Calculated properties

gallium arsenide (No. 216), Sb_As at the Ga-core Lomer edge dislocation, Burgers vector 1/2⟨110⟩, line along ⟨110⟩, glide plane (001), core structure: 5/7 ring, one defect per 16.0 Å of line by HSE06 on r2SCAN geometries (remark: not checked against measurements; the crystal between the cell's cores is strongly sheared) => most stable charge state at the dislocation core with the Fermi level 47% of the way up the gap 0.00 e, thermodynamically stable defect charge state in bulk, E_F at 47% of the band gap above the VBM 0.00 e